Q: What does DD-r2SCAN give for the Rh interstitial in monoclinic HfO₂ in P2₁/c (N↑ − N↓ equivalent to 1 μB at q = +4 and 0 μB at q = +3) (remark: an unsure charge correction)?
A: The ΔQ in the one-dimensional configuration coordinate diagram (+4/+3) is 1.81 amu^½ Å and the maximum displacement of any atom between the q = +4 and q = +3 geometries is 0.07 Å.

Q: What does DD-r2SCAN give for the O interstitial in beta-Si₃N₄ (N↑ − N↓ equivalent to 0 μB at q = 0 and 1 μB at q = -1) (remark: one charge is never the lowest (negative U))?
A: The ΔQ in the one-dimensional configuration coordinate diagram (0/-1) is 2.63 amu^½ Å and the maximum displacement of any atom between the q = 0 and q = -1 geometries is 0.48 Å.

Task: estimate the HISS result for Sn on Si's site next to a vacancy of O in alpha-quartz SiO2 in P3221 (net spin 1 μB at charge +1 and 0 μB at charge 0) (remark: one charge is never the lowest (negative U)).
Answer: ΔQ in the one-dimensional configuration coordinate diagram (+1/0) 10.40 amu^½ Å and maximum displacement of any atom between the q = +1 and q = 0 geometries 1.44 Å

Q: What does DFT-r2SCAN give for an Y substitutional in Si (N↑ − N↓ equivalent to 0 μB at q = +1 and 1 μB at q = 0)?
A: The ΔQ in the one-dimensional configuration coordinate diagram (+1/0) is 4.69 amu^½ Å and the maximum displacement of any atom between the q = +1 and q = 0 geometries is 0.39 Å.